Crystal  Space group  Case  measured  Functional  Result
trigonal Zr₆CO₂  #162  -  -  SevenNet-0 (machine-learned potential)  wavenumber of the lowest-lying optical phonon at the Brillouin zone centre (negative if imaginary) 42.40 cm⁻¹
tetragonal SrCa₂Zn₃(110) surface  #123  5.2 Å film  -  MACE-MPA-0 (machine-learned potential)  surface energy γ 0.51 J m⁻²
tetragonal YVGe  #129  -  -  LDA  magnetic moment 0.00 Bohr magnetons per atom
cubic VRuIrGa(110) surface  #216  4.2 Å film  -  BEEF-vdW  work function φ 4.86 eV
trigonal BaSn₂Te₃(112̄0) surface  #164  9.2 Å film  -  optB88-vdW  ionization potential (IP) 4.17 eV
tetragonal Mo₄AlS₈(001) surface  #119  9.7 Å film  -  r2SCAN+D3(BJ)  ionization potential (IP) 5.27 eV
hexagonal WTe₂  #187  -  WTe2 (Pmn21): density = 9.4 g/cm³  r2SCAN+rVV10  a 3.543 Å; unit-cell edge length c 28.90 Å; crystal density 9.281 g cm⁻³; average nearest-neighbor distance 2.723 Å; average spacing between neighboring layers 7.226 Å
monoclinic SrLa₂SnO₆  #14  In on the Sn site (InSn), 1 in 4  -  r2SCAN  substitutional energy 1.45 eV